DFT results

Cs2NaLi2Br5 (P-1, no. 2) by DFT-PBEsol → electron effective mass 0.38 m_0